First-principles data

Task: estimate the DFT (r2SCAN) result for tetragonal RhNa2P2 in P4/mbm.
Answer: states at the Fermi level 0.22 per eV per atom

Q: What does DFT (r2SCAN) give for cubic FeCrSb in F-43m?
A: The mean Bader charge (Cr) is 0.72 e, the mean Bader charge (Fe) is -0.16 e and the mean Bader charge (Sb) is -0.56 e.

Task: estimate the r2SCAN+rVV10 result for monoclinic SnLiRbCl4 in P21/m.
Answer: energy of formation -1.76 eV per atom

Q: What does r2SCAN+U give for CaFeO3 in Pnma?
A: The unscreened plasma energy of free electrons is 2.88 eV, the least unscreened plasma energy over polarisations is 2.82 eV, the lowest plasmon is 4.54 eV, the width of clear window above plasmon is 0.00 eV, the sunlight absorbed by an opaque piece is 67 % and the daylight through a 10 nm film is 57 %.